DFT results

Task: estimate the HSE06, with r²SCAN's spin-orbit correction result for CdZn2TeSe2 (Cc, monoclinic).
Answer: calculated absorber band gap in the cell 1.78 eV

Task: estimate the HSE06, with r²SCAN's spin-orbit correction result for cadmium germanium nitride (P4_12_12, tetragonal).
Answer: calculated absorber band gap in the cell 2.17 eV